Calculations on InB3N4 [Cm] with OFR2 yield an electron effective mass of 0.35 m_e. Calculations on Cs2CN2 [C2/m] with r2SCAN meta-GGA yield an electron effective mass of 0.87 m_e. With DFT-LDA, we obtain for RbCdTlCl6 [P312] (remark: doubtful: it relaxed to a cell whose proportions differ from the given one's by over 8%) an electron effective mass of 0.66 m_e. With MS0, we obtain for ordered GaSe0.75S1.25 [P1] an electron effective mass of 0.32 m_e. With mBJ, we obtain for Pb3CdTe4 [C2/m] an electron effective mass of 0.19 m_e. With r2SCAN+D3(BJ), we obtain for Fr2Li2Hg2Te3Se [C2] an electron effective mass of 0.14 m_e. With WC, we obtain for Ge6SiO8 [F-43m] an electron effective mass of 0.55 m_e. With DFT-LDA, we obtain for LiNbF6 [Fm-3m] (remark: doubtful) an electron effective mass of 4.41 m_e. Calculations on BaAu2O2 [I41/amd] with SCAN+rVV10 yield an electron effective mass of 0.32 m_e. With HSE06 hybrid DFT, we obtain for stannite-type Ag2ZnGeS4 an electron effective mass of 0.20 m_e. With HLE16, we obtain for KRhO2 [P63/mmc] (remark: doubtful) an electron effective mass of 2.92 m_e. With r2SCAN meta-GGA, we obtain for Ba2MgB2S6 [C2/m] an electron effective mass of 0.71 m_e. Calculations on AgAuCuTaTe4 [P222] with r2SCAN+SOC yield an electron effective mass of 1.04 m_e. Calculations on Ag2H6As2IBr [Pm] with AM05 yield an electron effective mass of 0.33 m_e. With HSE06 hybrid DFT, we obtain for RbInS2 [I4/mcm] an electron effective mass of 0.29 m_e. Calculations on AlBAs2 [P-4m2] with r2SCAN meta-GGA (remark: doubtful) yield an electron effective mass of 0.21 m_e. Calculations on MgAl2SiO6 [R-3] with HSE06 hybrid DFT yield an electron effective mass of 0.39 m_e. Calculations on KGaSe2 [I-42d] with r2SCAN meta-GGA yield an electron effective mass of 0.32 m_e. Calculations on Be3Zn3SeTe5 [P3m1] with r2SCAN meta-GGA yield an electron effective mass of 0.22 m_e. With DFT (PBEsol), we obtain for ordered Li3As0.5P0.5 [P-3m1] ((2+2) SL) an electron effective mass of 0.28 m_e. With DFT (PBEsol), we obtain for B4PAs2Sb [R3m] an electron effective mass of 0.31 m_e. With r2SCAN meta-GGA, we obtain for Cs3KRb2Au3I3 [Cm] (remark: doubtful) an electron effective mass of 0.57 m_e. Calculations on Cs2BiOF5 [I4mm] with DFT (PBEsol) yield an electron effective mass of 1.23 m_e. Calculations on CuScTe2 [I-42d] with HISS yield an electron effective mass of 0.96 m_e. With MVS, we obtain for Na2SrGeBr6 [R3] an electron effective mass of 1.39 m_e. Calculations on AgCNTe [Pnnm] with r2SCAN meta-GGA yield an electron effective mass of 0.51 m_e. With r2SCAN meta-GGA, we obtain for Ir4As4Se3S [R3] an electron effective mass of 0.75 m_e. With LAK, we obtain for MgBeZn4Te6 [P3m1] an electron effective mass of 0.15 m_e. With DFT (PBEsol), we obtain for Zn4Hg2Se2TeS3 [C2] an electron effective mass of 0.06 m_e. With BEEF-vdW, we obtain for RbAuS2 [P4/mbm] an electron effective mass of 0.77 m_e. Calculations on KIrSe2 [P-3m1] with DFT-LDA yield an electron effective mass of 0.34 m_e. With r2SCAN meta-GGA, we obtain for Mg3ZnGe2O8 [P-3m1] an electron effective mass of 0.35 m_e.